Computed values

Q: What does DFT (r2SCAN) give for wolframite indium orthotantalate?
A: The dominant Raman mode frequency is 361 cm-1, the percentage share of the strongest Raman line in the spectrum's area is 15, the Raman efficiency of the strongest peak is 94 ×10⁻⁹ per cm per sr, the sum of the scattering efficiencies of all Raman lines is 650 ×10⁻⁹ per cm per sr and the average ion-clamped dielectric constant is 4.50.

Q: What does DFT (r2SCAN) give for magnesium cadmium sulfide (MgCdS$_{2}$) (Pna2$_{1}$)?
A: The RMS atomic displacement (Mg, a axis, 298 K) is 0.115 Å, the rms displacement of Mg along the b axis at 298 K is 0.115 Å, the rms thermal displacement of Mg atoms parallel to c at 298 K is 0.120 Å, the RMS atomic displacement (Cd, a axis, 298 K) is 0.126 Å, the rms displacement of Cd along the b axis at 298 K is 0.124 Å and the rms thermal displacement of Cd atoms parallel to c at 298 K is 0.130 Å.